Computed values

[HSE06] N dangling bond + H, backed by two Si, near the interface of Si3N4 on polar Al0.25Ga0.75N faces, amorphous Si3N4 on Al0.25Ga0.75N(0001) (metal polarity), interface 1, 2.8 Å into the Si3N4 (remark: one site in one model; a lower structure may be missing; not checked against measurements): H binding energy, EF at the center of the Al0.25Ga0.75N band gap, reference interstitial H 5.7 Å into amorphous Si3N4, positive when bound = 1.92 eV